Simulation summary

## SrAgLaIn (P4mm, No. 99), cell parameters taken from SrMgLaIn
DFT-r2SCAN results
c-axis resistivity scaling figure of merit (ρ0λ): 48.12 10⁻¹⁶ Ω m²

## Ti2Cu2InGa (P-6m2), on the lattice of Ti2Pd2InGa
DFT-r2SCAN results
c-axis resistivity scaling figure of merit (ρ0λ): 5.130 10⁻¹⁶ Ω m²

## rock-salt TiC (Fm-3m, No. 225), uniaxial strain ε = -0.75% along [001]
AM05 results
c-axis resistivity scaling figure of merit (ρ0λ): 24.29 10⁻¹⁶ Ω m²
E_strained − E_unstrained: 0.901 meV atom⁻¹
uniaxial stress (+ tensile, − compressive): -3.909 GPa

## Lu2RuAgC (P4/mmm, No. 123), cell parameters taken from La2RuAgC
DFT-PBEsol results
c-axis resistivity scaling figure of merit (ρ0λ): 9.981 10⁻¹⁶ Ω m²

## La2RhGa (P4/mmm, No. 123)
DFT-PBEsol results
c-axis resistivity scaling figure of merit (ρ0λ): 10.56 10⁻¹⁶ Ω m²

## Sc2NbAlC (P4/mmm, No. 123), cell parameters taken from Sc2ZrAlC
DFT-r2SCAN results
c-axis resistivity scaling figure of merit (ρ0λ): 11.73 10⁻¹⁶ Ω m²

## RuNi (P3m1)
DFT-r2SCAN results
c-axis resistivity scaling figure of merit (ρ0λ): 8.618 10⁻¹⁶ Ω m²

## TaSi2 (P4/nmm, No. 129), cell parameters taken from TaGe2
DFT-PBEsol results
c-axis resistivity scaling figure of merit (ρ0λ): 24.19 10⁻¹⁶ Ω m²

## TiPdIn (P63/mmc), on the lattice of TiPdAl
DFT-PBEsol results
c-axis resistivity scaling figure of merit (ρ0λ): 5.009 10⁻¹⁶ Ω m²

## ordered Hf1.5Zr0.5Al (P-3m1, No. 164)
DFT-r2SCAN results
c-axis resistivity scaling figure of merit (ρ0λ): 10.25 10⁻¹⁶ Ω m²

## ordered Mg0.6Zn0.4 (P-3m1, No. 164)
DFT-r2SCAN results
c-axis resistivity scaling figure of merit (ρ0λ): 23.79 10⁻¹⁶ Ω m²

## Ir2Al3 (I4/mmm, No. 139)
BEEF-vdW results
c-axis resistivity scaling figure of merit (ρ0λ): 49.65 10⁻¹⁶ Ω m²